According to r2SCAN, a Zn atom (bonded to 4 O at 1.95 to 2.00 Å) in low-density amorphous structure of InGaZnO4 at 5.24 grams per cubic centimetre (melt-quench model no. 2, without defects) (remark: such values missed their lab check; a learned potential made the glass) has a ⁶⁷Zn quadrupolar coupling constant C_Q of -8.8 MHz and a ηQ of 0.54.